Calculated properties

| Formula | Symmetry | System | Method | Remark | Result |
|---|---|---|---|---|---|
| La3Si2 | P4/mbm | at 4 GPa | LDA | - | volume 25 Å³/atom |
| HfMg2O6Si | R3 | - | HSE06@PBE | - | computed smallest direct gap 6.697 eV |
| BiK2SbTe4 | C2/m | in the Tl2BiSbTe4 lattice | PBE0 | - | computed band gap 1.9 eV |
| Al4SSeTe2 | P3m1 | in the Ga4Te2SeS lattice | PBE+D4 | - | computed band gap 0.7 eV |
| CrMnTe2 | R3m | - | PBEsol | doubtful: it includes the strain energy of another functional's geometry | energy of formation 0.2 eV/atom |
| BaTe3Zr | P63/mmc | - | LAK | - | density of states within about 0.2 eV of the Fermi level 0.352 states/eV per atom |
| ClOV | Pmmn | - | r²SCAN+D3(BJ) | - | longest distance from Cl to its first shell of neighbours 2.367 Å |
| N5Nb4Ta | Cm | +1.5% (001) biaxial strain | PET-MAD-S 1.6 (machine-learned potential) | - | volume 11 Å³/atom |
| BiSbSe2Te | - | sheet, uniaxial ε = +4% along the shortest lattice translation | HSE06 | - | computed smallest direct gap 1.544 eV |
| GeSi7 | P-43m | - | PBE | - | bulk modulus 85 GPa |
| AgAl | R-3m | +1.2% biaxial strain in the (0001) plane | EAM (force field) | doubtful: it relaxed to a cell whose proportions differ from the given one's by over 8% | volume 17 Å³/atom |
| AlGaSb2 | R3m | - | PET-OMat-S (machine-learned potential) | without LO-TO splitting | top optical phonon 309 cm-1 |